Simulation summary

B2 TaMo was studied in DFT-r2SCAN, where its formation enthalpy equals -0.20 eV per atom.
Experiment gives NdSe (Fm-3m) an ordered moment of 1.57 μB (cubic, for Nd, 4.2 K). Within DFT-PBE, rock-salt NdSe (Fm-3m) is found to have a DOS within ~0.2 eV of E_F of 2.139 states/eV per atom, a Fermi velocity averaged over the Fermi surface of 1.116 10⁵ m/s, a spin polarization around the Fermi energy of 87.46 % and a highest spin moment of any atom of 3.246 Bohr magnetons.
Within DFT-PBEsol, Ru5Rh (P-3m1) is found to have a DOS within ~0.4 eV of E_F of 0.880 states/eV per atom.
Mg2PbGeO4 (No. 8) was studied in DFT (LDA) (remark: doubtful: the cell isn't fully relaxed), where its V/N equals 12.3 A^3/atom.
AuAlCl4 (No. 12) was studied in PET-MAD-S 1.6 (machine-learned potential) (remark: doubtful: it includes the strain energy of another functional's geometry), where its formation enthalpy equals -1.12 eV per atom.
MgBe2P2 (No. 164) was studied in DFT-r2SCAN, where its V/N equals 14.3 A^3/atom.
Within PET-OMAD-S (machine-learned potential), Ta2VN3 (P-6) (+0.8% uniaxial strain along [1-100]) is found to have a V/N of 10.6 A^3/atom.
Cs4K2Ni2O5 (No. 12) was studied in PBE+U, where its V/N equals 23.5 A^3/atom.
Within DFT-PBEsol, Co2PdNi2 (No. 166) (pressurized to 20 GPa) is found to have a DOS within ~0.2 eV of E_F of 1.109 states/eV per atom, a spin polarization around the Fermi energy of -71.15 % and a highest spin moment of any atom of 1.776 Bohr magnetons.
Within DFT-r2SCAN, BaSn2PAs (P4mm) (at 3 GPa) (remark: doubtful) is found to have a DOS within ~0.2 eV of E_F of 0.377 states/eV per atom.
Within HSE03, a 2D sheet of LaScGeI2 (with the lattice vectors of LaYGeI2) is found to have a calculated minimum direct band gap of 1.065 eV.
Cd2SeTe (P3m1) (+3% biaxial strain in the (0001) plane, other dimensions held) was studied in DFT-HSE06, where its calculated E_g equals 0.81 eV.
Within DFT-PBEsol, MnCoPd3Ni3 (No. 115) is found to have a lattice parameter a of 3.653 angstrom, a c of 7.432 angstrom, a crystal density of 10.20 g/cc, a ⟨d_NN⟩ of 2.578 angstrom, a min. Mn–1NN distance of 2.572 angstrom and a longest Mn bond length in the first coordination shell of 2.591 angstrom.
Within PET-OMAD-S (machine-learned potential), Ga4PN3 (No. 215) ((111) in-plane biaxial strain of +2%, no out-of-plane cell relaxation) is found to have a strain energy of 11.14 meV/atom and a mean in-plane stress (negative in compression) of 6.381 GPa.
Within PBEsol+D3(BJ), Sb2STe2 (No. 160) is found to have a compression modulus of 54 GPa.
Within DFT-PBE, AlTaO4 (No. 119) (biaxial ε_∥ = -3%, (001) plane) is found to have a lowest q = 0 optical phonon frequency ν_opt (minus sign if imaginary) of 164.6 1/cm, an orientationally averaged electronic relative permittivity ε_r,∞ of 4.415, a directionally averaged long-wavelength refractive index of 2.101 and a n_e − n_o of 0.031.